DFT results

NiYb in Pnma, (010) surface, 11.7 Å film; GGA-PBEsol; electron work function: 3.26 eV